Calculated properties

Within DFT-r2SCAN, (111) cleavage through a layer of substitutional Bi on Cu sites in cubic Cu [Fm-3m, #225] (18.09 Bi per nm² or 1 per primitive cell of the plane, neutral cell, cut between atomic planes 2.06 Å apart, with Bi in the crystal before cleaving) (remark: the guests by themselves already part the crystal) is found to have a Bader charge of Bi of 0.09 e, a shortest Bi-Bi distance of 2.527 Å and an expansion normal to the sheet of 1.69 Å.
Within DFT-r2SCAN, Bi migration by the vacancy mechanism in VN [P-6m2] (on N's site, paired with a vacancy of N) (remark: a structure wasn't relaxed in its final electronic state) is found to have a Bader charge of Bi (at the transition state) of -0.38 e, a magnetic moment of Bi (at the transition state) of 0.01 μB, a relaxation volume (at the transition state) of 28.8 Å³, a shortest Bi-V distance (at the transition state) of 2.29 Å and a shortest Bi-N distance (at the transition state) of 2.52 Å.
Within DFT-r2SCAN, amorphous W50Si20N30 with one W atom replaced by Bi (mean over sites) (remark: a learned potential made the glass) is found to have a Bader charge of Bi of 0.41 e, a Bader volume of Bi of 20.8 Å³, a magnetic moment of Bi of 0 μB and a distance from Bi to its nearest atom of 2.49 Å.